Relaxed structures from a DFT study of In on Si's site at the Si core of the basal 90° Shockley partial in SiC (P63mc)

They can include metastable forms and reference structures, such as a clean host or a free molecule. Learned potentials proposed many of the starting structures, and made any amorphous part.

The defect in the dipole's cell (C448InSi447, charge +3), relaxed in r2SCAN:
896
Lattice="19.5527 -20.1928 -1.5565 17.7566 20.1928 1.5522 0 0 12.3107" pbc="T T T"
Si 8.974 -2.382 -0.185
C 8.889 -5.498 -0.064
C 17.571 -17.964 -0.014
Si 19.371 -17.339 -0.009
C 19.453 -15.45 -0.01
Si 15.945 -14.786 -0.01
Si 21.245 -14.825 -0.011
C 15.972 -12.9 -0.011
C 21.282 -12.924 -0.013
Si 14.213 -12.258 -0.011
Si 19.514 -12.288 -0.012
Si 24.853 -12.319 -0.02
C 14.207 -10.391 -0.012
C 19.521 -10.396 -0.011
C 24.865 -10.406 -0.014
Si 12.432 -9.778 -0.015
Si 17.744 -9.763 -0.011
Si 23.084 -9.765 -0.012
Si 28.433 -9.776 -0.017
C 12.413 -7.908 -0.019
C 17.722 -7.871 -0.009
C 23.076 -7.851 -0.008
C 28.441 -7.843 -0.011
Si 8.883 -7.345 -0.036
Si 14.172 -7.276 -0.012
Si 19.49 -7.244 -0.008
Si 24.858 -7.217 -0.009
Si 30.234 -7.224 -0.019
C 14.132 -5.401 -0.007
C 19.439 -5.351 -0.005
C 24.833 -5.297 -0.003
C 30.255 -5.301 -0.025
Si 10.644 -4.881 -0.019
Si 5.407 -4.809 -0.022
Si 15.875 -4.746 -0.004
Si 21.202 -4.716 -0.006
Si 32.075 -4.7 -0.013
Si 26.624 -4.648 0.02
C 10.653 -3.052 -0.008
C 5.487 -2.923 -0.018
C 15.778 -2.855 0.005
C 21.095 -2.814 -0.005
C 32.144 -2.783 -0.018
Si 13.989 -2.252 0.006
Si 3.786 -2.237 0.011
Si 19.268 -2.203 0
Si 24.693 -2.164 0.02
Si 30.354 -2.136 -0.029
C 13.79 -0.365 0.031
C 19.07 -0.315 0.005
C 24.407 -0.257 -0.006
C 35.991 -0.305 -0.005
C 26.588 -2.696 0.068
C 4.049 -0.346 0.071
Si 5.931 0.244 0.124
Si 11.993 0.23 0.073
In 27.45 0.482 0.119
Si 9.406 0.205 1.202
C 8.07 -3.024 1.362
C 8.969 2.095 1.413
C 20.227 -17.981 1.532
C 22.118 -15.468 1.529
C 16.806 -15.43 1.527
Si 23.921 -14.855 1.522
Si 18.588 -14.805 1.527
C 13.328 -12.873 1.526
C 18.623 -12.912 1.527
C 23.953 -12.944 1.521
Si 16.86 -12.275 1.527
Si 22.179 -12.3 1.525
C 11.551 -10.4 1.525
C 16.861 -10.394 1.527
C 22.19 -10.399 1.527
C 27.54 -10.418 1.521
Si 9.774 -9.795 1.521
Si 15.087 -9.767 1.527
Si 20.409 -9.765 1.528
Si 25.76 -9.769 1.525
C 9.765 -7.934 1.51
C 15.065 -7.887 1.526
C 20.392 -7.864 1.531
C 25.761 -7.843 1.53
Si 11.53 -7.316 1.525
Si 16.825 -7.254 1.53
Si 22.166 -7.237 1.531
Si 27.547 -7.21 1.532
C 6.255 -5.452 1.515
C 11.509 -5.458 1.53
C 16.775 -5.368 1.534
C 22.121 -5.336 1.534
C 27.553 -5.281 1.543
Si 8.028 -4.872 1.457
Si 13.242 -4.782 1.531
Si 18.528 -4.728 1.535
Si 23.893 -4.699 1.534
Si 29.382 -4.681 1.529
C 2.882 -2.869 1.541
C 13.169 -2.893 1.544
C 18.419 -2.833 1.539
C 23.79 -2.79 1.536
C 29.443 -2.776 1.532
Si 6.37 -2.356 1.526
Si 11.396 -2.308 1.527
Si 16.612 -2.217 1.545
Si 21.946 -2.192 1.536
Si 33.104 -2.182 1.528
C 21.723 -0.296 1.535
C 33.334 -0.283 1.508
Si 19.897 0.331 1.542
Si 35.156 0.341 1.528
C 19.74 2.221 1.545
Si 5.183 2.795 1.544
Si 10.755 2.756 1.516
Si 16.157 2.823 1.548
Si 21.473 2.877 1.545
Si 31.86 2.909 1.545
C 5.248 4.694 1.536
C 10.69 4.657 1.531
C 16.073 4.712 1.544
C 21.405 4.751 1.545
C 31.922 4.788 1.542
Si 7.057 5.302 1.508
Si 12.471 5.313 1.54
Si 17.839 5.358 1.544
Si 23.151 5.411 1.547
Si 28.433 5.483 1.546
C 7.077 7.224 1.526
C 12.446 7.223 1.541
C 17.802 7.251 1.543
C 23.124 7.283 1.544
C 28.428 7.337 1.541
Si 10.656 7.846 1.537
Si 16.013 7.869 1.543
Si 21.343 7.893 1.543
Si 26.653 7.933 1.545
C 10.659 9.766 1.541
C 16.008 9.764 1.543
C 21.33 9.767 1.542
C 26.645 9.787 1.536
Si 14.229 10.398 1.543
Si 19.558 10.398 1.543
Si 24.867 10.393 1.538
C 14.249 12.308 1.545
C 19.571 12.288 1.544
C 24.865 12.257 1.534
Si 16.039 12.927 1.545
Si 21.346 12.902 1.541
C 16.09 14.825 1.548
C 21.386 14.783 1.542
Si 17.888 15.449 1.549
Si 27.645 -2.154 1.636
C 11.157 -0.419 1.594
C 1.335 -0.318 1.55
C 16.402 -0.331 1.563
Si 3.15 0.303 1.568
Si 14.573 0.286 1.586
Si 29.911 0.417 1.569
Si 24.889 0.54 1.551
C 3.349 2.193 1.551
C 14.389 2.178 1.552
C 24.96 2.342 1.557
C 30.071 2.303 1.553
Si 26.705 3.021 1.592
C 26.664 4.864 1.576
C 17.994 17.348 1.555
Si 16.246 17.991 1.552
C 6.742 -0.521 1.759
C 28.091 -0.337 1.926
C 8.275 -0.524 2.472
Si 8.807 -2.354 2.906
Si 8.882 -7.331 3.044
C 8.877 -5.474 3.019
Si 10.617 -4.825 3.05
C 30.785 -0.248 3.038
Si 7.944 2.717 2.972
C 7.955 4.638 3.026
C 17.571 -17.964 3.065
Si 19.369 -17.338 3.069
C 19.451 -15.448 3.067
Si 15.955 -14.773 3.066
Si 21.243 -14.823 3.066
C 15.978 -12.893 3.066
C 21.282 -12.923 3.064
Si 14.213 -12.265 3.067
Si 19.513 -12.287 3.066
Si 24.855 -12.321 3.058
C 14.208 -10.397 3.066
C 19.52 -10.397 3.067
C 24.866 -10.407 3.063
Si 12.435 -9.783 3.063
Si 17.743 -9.764 3.067
Si 23.083 -9.767 3.066
Si 28.433 -9.775 3.063
C 12.419 -7.919 3.059
C 17.721 -7.872 3.069
C 23.074 -7.854 3.069
C 28.442 -7.843 3.071
Si 14.174 -7.277 3.064
Si 19.489 -7.245 3.07
Si 24.855 -7.222 3.069
Si 30.234 -7.222 3.073
C 14.135 -5.401 3.065
C 19.437 -5.352 3.073
C 24.826 -5.307 3.072
C 30.259 -5.298 3.081
Si 5.407 -4.814 3.064
Si 15.875 -4.744 3.073
Si 21.2 -4.718 3.074
Si 26.612 -4.661 3.078
Si 32.083 -4.706 3.073
C 5.492 -2.937 3.073
C 10.574 -2.932 3.058
C 15.774 -2.851 3.081
C 21.09 -2.817 3.076
C 32.168 -2.801 3.079
C 26.551 -2.728 3.087
Si 3.781 -2.247 3.081
Si 13.98 -2.245 3.088
Si 19.266 -2.204 3.079
Si 24.675 -2.172 3.062
Si 30.396 -2.13 3.072
C 13.705 -0.364 3.142
C 3.966 -0.35 3.111
C 19.067 -0.315 3.079
C 24.376 -0.274 3.065
C 35.991 -0.304 3.074
Si 5.764 0.241 3.147
Si 0.502 0.323 3.093
Si 17.252 0.313 3.09
Si 22.505 0.366 3.082
Si 32.556 0.372 3.062
C 6.066 2.13 3.068
C 11.666 2.12 3.087
C 17.08 2.205 3.085
C 22.368 2.248 3.086
C 32.704 2.26 3.076
C 27.541 2.384 3.148
Si 2.488 2.83 3.093
Si 13.456 2.782 3.091
Si 18.828 2.847 3.082
Si 24.08 2.939 3.119
Si 34.489 2.878 3.076
Si 29.287 3.021 3.095
C 13.381 4.68 3.082
C 18.748 4.73 3.082
C 24.041 4.797 3.094
C 29.303 4.863 3.081
Si 9.76 5.274 3.065
Si 15.159 5.335 3.083
Si 20.501 5.38 3.083
Si 25.786 5.469 3.103
Si 31.077 5.453 3.08
C 9.759 7.203 3.075
C 15.125 7.237 3.082
C 20.467 7.264 3.081
C 25.771 7.325 3.088
Si 7.978 7.853 3.069
Si 13.334 7.856 3.082
Si 18.683 7.881 3.082
Si 23.994 7.916 3.083
Si 29.314 7.936 3.08
C 13.333 9.764 3.082
C 18.673 9.766 3.081
C 23.983 9.776 3.078
Si 11.554 10.409 3.08
Si 16.898 10.398 3.082
Si 22.21 10.397 3.08
C 11.567 12.336 3.083
C 16.917 12.298 3.083
C 22.216 12.274 3.079
Si 13.365 12.944 3.082
Si 18.698 12.918 3.083
Si 23.989 12.875 3.073
C 18.749 14.809 3.086
C 13.405 14.85 3.083
Si 20.537 15.429 3.084
Si 15.218 15.463 3.086
C 15.314 17.367 3.088
Si 18.905 17.978 3.094
Si 11.822 0.221 3.189
Si 27.846 0.582 3.502
Si 8.339 0.214 4.294
C 8.056 -3.003 4.496
Si 29.988 0.553 4.516
C 8.797 2.08 4.503
C 20.224 -17.979 4.608
Si 22.038 -17.359 4.611
C 22.117 -15.466 4.604
C 16.805 -15.432 4.605
Si 23.92 -14.853 4.597
Si 18.588 -14.806 4.606
C 13.324 -12.881 4.605
C 18.623 -12.912 4.606
C 23.952 -12.943 4.597
Si 16.86 -12.275 4.606
Si 22.179 -12.3 4.602
C 11.551 -10.401 4.601
C 16.861 -10.394 4.606
C 22.19 -10.4 4.605
C 27.539 -10.42 4.598
Si 9.775 -9.794 4.596
Si 15.087 -9.767 4.604
Si 20.409 -9.765 4.606
Si 25.76 -9.769 4.603
C 9.766 -7.936 4.582
C 15.063 -7.886 4.604
C 20.392 -7.863 4.608
C 25.76 -7.843 4.607
Si 11.529 -7.313 4.588
Si 16.824 -7.254 4.607
Si 22.167 -7.235 4.609
Si 27.544 -7.205 4.61
C 6.255 -5.457 4.597
C 11.508 -5.452 4.582
C 16.774 -5.368 4.611
C 22.124 -5.333 4.612
C 27.534 -5.265 4.621
Si 8.02 -4.862 4.556
Si 13.249 -4.793 4.605
Si 18.526 -4.729 4.613
Si 23.899 -4.694 4.614
Si 29.335 -4.629 4.606
C 2.885 -2.864 4.621
C 13.184 -2.914 4.616
C 18.417 -2.833 4.617
C 23.808 -2.781 4.614
C 29.326 -2.638 4.604
Si 11.415 -2.361 4.628
Si 6.374 -2.296 4.609
Si 16.612 -2.217 4.62
Si 21.948 -2.191 4.616
Si 33.124 -2.183 4.607
C 1.348 -0.318 4.642
C 16.414 -0.33 4.627
C 21.704 -0.302 4.611
C 33.355 -0.286 4.604
Si 14.598 0.288 4.643
Si 19.885 0.331 4.619
Si 35.161 0.34 4.615
Si 25.104 0.397 4.626
C 3.363 2.187 4.635
C 14.404 2.18 4.625
C 19.729 2.22 4.622
C 24.966 2.286 4.636
C 30.145 2.396 4.622
Si 10.686 2.683 4.6
Si 5.203 2.78 4.628
Si 16.164 2.826 4.624
Si 21.461 2.875 4.624
Si 31.902 2.951 4.617
C 10.657 4.616 4.611
C 5.255 4.684 4.616
C 16.077 4.714 4.621
C 21.399 4.753 4.622
C 26.664 4.848 4.642
C 31.942 4.815 4.617
Si 7.065 5.288 4.588
Si 12.454 5.292 4.617
Si 17.841 5.359 4.621
Si 23.141 5.423 4.625
Si 28.43 5.468 4.627
C 7.08 7.215 4.604
C 12.438 7.212 4.618
C 17.803 7.252 4.621
C 23.119 7.291 4.62
C 28.427 7.328 4.621
Si 10.654 7.846 4.614
Si 16.014 7.87 4.62
Si 21.339 7.896 4.621
Si 26.653 7.932 4.623
C 10.659 9.766 4.617
C 16.008 9.765 4.62
C 21.328 9.769 4.619
C 26.645 9.785 4.614
Si 14.23 10.4 4.62
Si 19.556 10.399 4.621
Si 24.868 10.395 4.615
C 14.25 12.309 4.621
C 19.57 12.288 4.622
C 24.866 12.261 4.611
Si 16.039 12.927 4.622
Si 21.345 12.901 4.619
C 16.091 14.825 4.623
C 21.385 14.782 4.621
Si 17.889 15.449 4.625
C 17.995 17.35 4.632
Si 16.247 17.991 4.629
Si 27.38 -2.096 4.66
C 6.591 -0.402 4.689
Si 3.177 0.299 4.668
Si 26.67 3.001 4.66
C 11.027 -0.532 4.838
C 26.855 -0.249 4.792
C 9.484 -0.552 5.513
Si 8.974 -2.382 5.971
C 17.573 -17.964 6.143
Si 19.372 -17.339 6.147
C 19.453 -15.449 6.145
Si 15.945 -14.786 6.142
Si 21.245 -14.825 6.144
C 15.971 -12.901 6.143
C 21.283 -12.924 6.142
Si 14.21 -12.263 6.142
Si 19.514 -12.288 6.144
Si 24.853 -12.319 6.135
C 14.206 -10.395 6.142
C 19.52 -10.397 6.144
C 24.864 -10.407 6.141
Si 12.432 -9.778 6.139
Si 17.744 -9.763 6.144
Si 23.083 -9.766 6.144
Si 28.434 -9.779 6.137
C 12.413 -7.908 6.135
C 17.721 -7.871 6.146
C 23.074 -7.853 6.147
C 28.444 -7.849 6.142
Si 8.883 -7.344 6.119
Si 14.172 -7.275 6.143
Si 19.488 -7.245 6.148
Si 24.856 -7.22 6.148
Si 30.235 -7.224 6.135
C 8.889 -5.498 6.092
C 14.132 -5.4 6.148
C 30.259 -5.299 6.13
Si 10.644 -4.881 6.137
Si 5.407 -4.809 6.134
Si 32.081 -4.702 6.14
C 10.653 -3.052 6.148
C 5.486 -2.923 6.137
C 32.158 -2.791 6.136
Si 30.378 -2.127 6.122
C 24.273 -0.267 6.135
C 30.665 -0.229 6.079
Si 32.518 0.377 6.123
C 11.694 2.121 6.143
Si 7.955 2.721 6.091
C 7.958 4.641 6.126
Si 9.761 5.277 6.145
Si 7.978 7.852 6.146
C 19.436 -5.352 6.151
C 24.828 -5.302 6.154
Si 15.875 -4.746 6.151
Si 21.198 -4.717 6.151
Si 26.617 -4.654 6.177
C 15.779 -2.854 6.16
C 21.087 -2.817 6.153
C 26.563 -2.71 6.228
Si 13.99 -2.252 6.161
Si 3.786 -2.237 6.166
Si 19.263 -2.202 6.157
Si 24.654 -2.15 6.176
C 13.792 -0.364 6.186
C 4.048 -0.346 6.227
C 19.059 -0.314 6.162
C 35.993 -0.305 6.154
Si 11.993 0.23 6.229
Si 0.495 0.325 6.17
Si 17.239 0.313 6.172
Si 22.491 0.363 6.157
C 6.097 2.139 6.184
C 17.075 2.204 6.166
C 22.355 2.249 6.159
C 32.701 2.259 6.153
C 27.516 2.365 6.206
Si 13.469 2.794 6.155
Si 18.825 2.846 6.164
Si 24.065 2.947 6.152
Si 34.489 2.876 6.156
Si 29.28 2.973 6.167
C 13.386 4.686 6.157
C 18.746 4.73 6.161
C 24.034 4.805 6.158
C 29.295 4.832 6.164
Si 15.162 5.338 6.158
Si 20.499 5.38 6.162
Si 31.07 5.441 6.157
Si 25.783 5.463 6.171
C 9.76 7.205 6.152
C 15.127 7.238 6.159
C 20.466 7.264 6.16
C 25.771 7.321 6.162
Si 13.336 7.854 6.156
Si 18.683 7.881 6.16
Si 23.994 7.915 6.16
Si 29.314 7.936 6.157
C 13.335 9.761 6.157
C 18.673 9.766 6.16
C 23.984 9.776 6.155
Si 11.556 10.403 6.157
Si 16.898 10.398 6.16
Si 22.21 10.396 6.158
C 11.574 12.324 6.16
C 16.917 12.298 6.161
C 22.216 12.274 6.157
Si 13.369 12.94 6.161
Si 18.698 12.919 6.161
Si 23.99 12.872 6.152
C 13.414 14.845 6.164
C 18.749 14.81 6.163
Si 20.537 15.431 6.163
Si 15.223 15.46 6.164
C 15.327 17.363 6.168
Si 18.907 17.979 6.175
Si 5.931 0.244 6.279
Si 27.215 0.559 6.452
Si 9.407 0.205 7.358
C 8.07 -3.024 7.517
Si 8.028 -4.872 7.612
Si 29.95 0.414 7.64
Si 25.034 0.543 7.614
C 8.97 2.095 7.569
C 20.225 -17.981 7.689
C 22.117 -15.468 7.685
C 16.805 -15.43 7.681
Si 23.921 -14.855 7.677
Si 18.588 -14.805 7.682
C 13.327 -12.875 7.682
C 18.623 -12.912 7.682
C 23.952 -12.945 7.677
Si 16.86 -12.275 7.681
Si 22.179 -12.301 7.681
C 11.551 -10.399 7.679
C 16.861 -10.395 7.682
C 22.19 -10.4 7.682
C 27.54 -10.419 7.676
Si 9.774 -9.794 7.676
Si 15.087 -9.767 7.681
Si 20.408 -9.766 7.684
Si 25.76 -9.771 7.68
C 9.765 -7.934 7.665
C 15.064 -7.887 7.681
C 20.39 -7.865 7.686
C 25.761 -7.846 7.684
Si 11.53 -7.316 7.68
Si 16.825 -7.254 7.685
Si 22.165 -7.238 7.686
Si 27.55 -7.218 7.683
C 6.254 -5.451 7.67
C 11.509 -5.458 7.685
C 16.775 -5.368 7.69
C 22.118 -5.338 7.689
C 27.559 -5.297 7.688
Si 13.242 -4.782 7.686
Si 18.527 -4.728 7.691
Si 23.888 -4.699 7.69
Si 29.382 -4.683 7.681
C 2.882 -2.869 7.697
C 13.17 -2.892 7.699
C 18.419 -2.832 7.698
C 23.776 -2.795 7.693
C 29.449 -2.773 7.679
Si 6.37 -2.356 7.682
Si 11.396 -2.308 7.683
Si 16.612 -2.216 7.702
Si 21.937 -2.187 7.694
Si 33.108 -2.184 7.682
Si 27.652 -2.142 7.721
C 11.158 -0.419 7.75
C 1.335 -0.318 7.708
C 16.403 -0.33 7.722
C 21.696 -0.298 7.695
C 33.334 -0.284 7.67
Si 3.15 0.303 7.724
Si 14.574 0.286 7.743
Si 19.889 0.331 7.702
Si 35.159 0.342 7.688
C 3.349 2.193 7.707
C 14.389 2.178 7.708
C 19.732 2.221 7.702
C 30.088 2.294 7.7
C 24.925 2.382 7.705
Si 5.183 2.795 7.7
Si 10.755 2.756 7.672
Si 16.157 2.823 7.705
Si 21.466 2.876 7.7
Si 31.869 2.91 7.691
Si 26.668 3.02 7.733
C 5.247 4.694 7.691
C 10.69 4.657 7.687
C 16.073 4.712 7.7
C 21.4 4.753 7.701
C 31.922 4.786 7.695
C 26.667 4.859 7.715
Si 7.057 5.302 7.664
Si 12.472 5.312 7.696
Si 17.839 5.357 7.7
Si 23.144 5.416 7.703
Si 28.43 5.478 7.697
C 7.077 7.223 7.681
C 12.446 7.223 7.696
C 17.802 7.251 7.699
C 23.12 7.288 7.699
C 28.427 7.334 7.695
Si 10.656 7.845 7.693
Si 16.014 7.869 7.699
Si 21.341 7.895 7.699
Si 26.653 7.936 7.696
C 10.66 9.764 7.695
C 16.008 9.764 7.699
C 21.329 9.769 7.697
C 26.645 9.789 7.69
Si 14.23 10.397 7.698
Si 19.557 10.399 7.698
Si 24.867 10.394 7.693
C 14.25 12.307 7.7
C 19.57 12.289 7.699
C 24.865 12.257 7.689
Si 16.039 12.926 7.701
Si 21.345 12.903 7.697
C 16.091 14.824 7.703
C 21.386 14.784 7.698
Si 17.889 15.448 7.704
C 17.996 17.347 7.711
Si 16.249 17.99 7.708
C 28.169 -0.261 7.769
C 6.742 -0.521 7.914
C 8.275 -0.524 8.627
Si 8.807 -2.354 9.061
Si 7.944 2.717 9.127
C 17.565 -17.964 9.222
Si 19.367 -17.338 9.225
C 19.449 -15.449 9.222
Si 15.955 -14.773 9.221
Si 21.242 -14.824 9.222
C 15.978 -12.893 9.221
C 21.281 -12.923 9.22
Si 14.215 -12.261 9.22
Si 19.512 -12.288 9.222
Si 24.855 -12.321 9.213
C 14.209 -10.394 9.219
C 19.52 -10.397 9.223
C 24.866 -10.408 9.219
Si 12.434 -9.782 9.218
Si 17.743 -9.764 9.222
Si 23.083 -9.768 9.221
Si 28.434 -9.777 9.218
C 12.419 -7.918 9.214
C 17.721 -7.872 9.224
C 23.074 -7.855 9.224
C 28.442 -7.846 9.225
Si 8.882 -7.331 9.2
Si 14.174 -7.277 9.219
Si 19.489 -7.245 9.225
Si 24.854 -7.223 9.223
Si 30.234 -7.225 9.227
C 8.877 -5.474 9.175
C 14.135 -5.402 9.221
C 19.438 -5.352 9.23
C 24.826 -5.31 9.223
C 30.26 -5.302 9.233
Si 5.407 -4.814 9.22
Si 10.617 -4.825 9.205
Si 15.875 -4.744 9.229
Si 21.2 -4.716 9.23
Si 26.616 -4.673 9.207
Si 32.083 -4.708 9.226
C 5.492 -2.938 9.228
C 10.575 -2.932 9.213
C 15.774 -2.851 9.237
C 21.092 -2.816 9.237
C 26.565 -2.754 9.182
C 32.166 -2.8 9.231
Si 3.781 -2.247 9.236
Si 13.98 -2.245 9.243
Si 19.268 -2.203 9.238
Si 24.683 -2.152 9.196
Si 30.392 -2.144 9.22
C 19.071 -0.315 9.244
C 24.372 -0.253 9.158
C 30.747 -0.254 9.176
C 35.986 -0.303 9.235
Si 22.533 0.367 9.209
Si 32.551 0.38 9.215
C 6.066 2.13 9.223
C 11.667 2.12 9.243
C 17.081 2.204 9.243
C 22.364 2.249 9.238
C 32.701 2.261 9.231
Si 2.488 2.83 9.249
Si 13.456 2.782 9.247
Si 18.829 2.847 9.24
Si 34.489 2.88 9.232
Si 29.286 3.014 9.231
C 7.955 4.638 9.181
C 13.381 4.679 9.237
C 18.748 4.73 9.239
C 24.037 4.808 9.249
C 29.302 4.857 9.231
Si 9.76 5.274 9.221
Si 15.159 5.334 9.239
Si 20.502 5.38 9.24
Si 25.781 5.479 9.244
Si 31.076 5.45 9.233
C 9.759 7.202 9.23
C 15.125 7.237 9.238
C 20.467 7.264 9.238
C 25.769 7.332 9.235
Si 7.979 7.852 9.224
Si 13.334 7.855 9.237
Si 18.683 7.881 9.238
Si 23.993 7.918 9.237
Si 29.315 7.938 9.233
C 13.334 9.763 9.238
C 18.673 9.766 9.237
C 23.982 9.778 9.233
Si 11.554 10.407 9.235
Si 16.898 10.398 9.238
Si 22.209 10.398 9.235
C 11.568 12.335 9.237
C 16.917 12.298 9.239
C 22.215 12.275 9.235
Si 13.366 12.942 9.238
Si 18.698 12.918 9.239
Si 23.989 12.875 9.228
C 13.407 14.849 9.239
C 18.749 14.809 9.242
Si 20.536 15.429 9.24
Si 15.219 15.462 9.241
C 15.317 17.366 9.244
C 13.705 -0.364 9.299
C 3.967 -0.35 9.266
Si 5.765 0.241 9.303
Si 11.822 0.221 9.345
Si 0.501 0.323 9.251
Si 17.254 0.313 9.25
C 27.531 2.382 9.27
Si 24.072 2.948 9.253
Si 18.905 17.978 9.251
Si 27.821 0.568 9.429
Si 8.339 0.214 10.449
C 26.83 -0.357 10.602
C 9.766 -7.937 10.738
Si 11.529 -7.314 10.744
C 11.508 -5.452 10.738
Si 8.02 -4.862 10.711
C 8.056 -3.003 10.651
C 29.326 -2.654 10.748
Si 25.129 0.404 10.703
Si 29.988 0.559 10.658
C 8.797 2.08 10.658
Si 7.065 5.288 10.743
C 20.223 -17.979 10.763
Si 22.037 -17.359 10.766
C 22.117 -15.467 10.759
C 16.802 -15.432 10.761
Si 23.92 -14.853 10.752
Si 18.586 -14.806 10.762
C 13.332 -12.867 10.761
C 18.622 -12.913 10.761
C 23.952 -12.943 10.752
Si 16.86 -12.275 10.762
Si 22.179 -12.3 10.758
C 11.552 -10.399 10.757
C 16.86 -10.394 10.762
C 22.19 -10.399 10.761
C 27.539 -10.419 10.754
Si 9.774 -9.796 10.752
Si 15.087 -9.766 10.76
Si 20.41 -9.764 10.761
Si 25.76 -9.769 10.758
C 15.063 -7.885 10.76
C 20.394 -7.862 10.764
C 25.759 -7.843 10.762
Si 16.825 -7.253 10.763
Si 22.17 -7.233 10.764
Si 27.543 -7.205 10.764
C 6.255 -5.458 10.752
C 16.774 -5.368 10.767
C 22.13 -5.329 10.767
C 27.532 -5.265 10.769
Si 13.248 -4.793 10.76
Si 18.527 -4.729 10.769
Si 23.907 -4.688 10.765
Si 29.337 -4.639 10.757
C 2.884 -2.864 10.777
C 13.183 -2.914 10.771
C 18.417 -2.834 10.774
C 23.83 -2.769 10.767
Si 11.415 -2.361 10.783
Si 6.374 -2.296 10.764
Si 16.613 -2.217 10.777
Si 21.964 -2.19 10.769
Si 33.113 -2.182 10.764
Si 27.385 -2.146 10.752
C 6.591 -0.402 10.844
C 1.349 -0.318 10.798
C 16.415 -0.331 10.785
C 21.746 -0.298 10.765
C 33.325 -0.283 10.765
Si 3.177 0.298 10.824
Si 14.598 0.288 10.799
Si 19.904 0.332 10.777
Si 35.151 0.342 10.773
C 3.363 2.187 10.791
C 14.405 2.18 10.781
C 19.737 2.22 10.78
C 24.982 2.289 10.77
C 30.131 2.395 10.77
Si 10.686 2.683 10.755
Si 5.203 2.78 10.784
Si 16.165 2.826 10.78
Si 21.469 2.875 10.775
Si 26.678 3.037 10.793
Si 31.897 2.951 10.772
C 10.657 4.616 10.766
C 5.255 4.684 10.771
C 16.078 4.714 10.777
C 21.404 4.752 10.779
C 31.94 4.815 10.772
C 26.662 4.877 10.772
Si 12.454 5.292 10.773
Si 17.842 5.359 10.777
Si 23.146 5.422 10.781
Si 28.434 5.479 10.777
C 7.08 7.215 10.759
C 12.438 7.212 10.773
C 17.803 7.252 10.777
C 23.121 7.291 10.779
C 28.43 7.335 10.773
Si 10.654 7.846 10.77
Si 16.015 7.87 10.776
Si 21.341 7.896 10.777
Si 26.653 7.932 10.775
C 10.659 9.765 10.773
C 16.008 9.765 10.776
C 21.329 9.769 10.775
C 26.644 9.785 10.768
Si 14.23 10.399 10.776
Si 19.556 10.399 10.776
Si 24.868 10.395 10.771
C 14.25 12.31 10.777
C 19.57 12.288 10.777
C 24.866 12.262 10.766
Si 16.039 12.927 10.778
Si 21.345 12.902 10.775
C 16.09 14.826 10.78
C 21.385 14.782 10.777
Si 17.889 15.45 10.781
C 17.994 17.35 10.788
Si 16.245 17.992 10.786
C 11.027 -0.532 10.993
C 9.484 -0.552 11.669
Si 7.955 2.721 12.246
C 30.587 -0.223 12.26
Si 0.494 0.324 12.323
Si 17.244 0.313 12.326
Si 22.519 0.374 12.308
Si 32.492 0.383 12.292
C 6.098 2.139 12.34
C 11.693 2.121 12.299
C 17.078 2.204 12.322
C 22.375 2.251 12.316
C 32.688 2.261 12.31
C 27.533 2.561 12.338
Si 13.469 2.794 12.311
Si 18.829 2.845 12.319
Si 24.091 2.936 12.293
Si 34.483 2.876 12.315
Si 29.29 3.026 12.324
C 7.958 4.641 12.281
C 13.386 4.686 12.312
C 18.748 4.729 12.317
C 24.047 4.794 12.316
C 29.318 4.873 12.317
Si 9.761 5.277 12.3
Si 15.162 5.338 12.313
Si 20.502 5.379 12.317
Si 25.793 5.463 12.326
Si 31.082 5.46 12.314
C 9.76 7.205 12.307
C 15.127 7.239 12.314
C 20.467 7.263 12.316
C 25.774 7.321 12.318
Si 7.978 7.852 12.301
Si 13.335 7.855 12.311
Si 18.683 7.881 12.316
Si 23.997 7.914 12.316
Si 29.317 7.938 12.312
C 13.335 9.761 12.313
C 18.673 9.766 12.315
C 23.984 9.776 12.311
Si 11.556 10.403 12.313
Si 16.898 10.398 12.315
Si 22.211 10.396 12.313
C 11.573 12.324 12.316
C 16.917 12.298 12.317
C 22.216 12.273 12.312
Si 13.367 12.94 12.317
Si 18.698 12.919 12.316
Si 23.99 12.872 12.307
C 13.411 14.847 12.32
C 18.749 14.81 12.319
Si 20.537 15.431 12.318
Si 15.22 15.462 12.32
C 15.319 17.366 12.324
Si 18.907 17.979 12.33
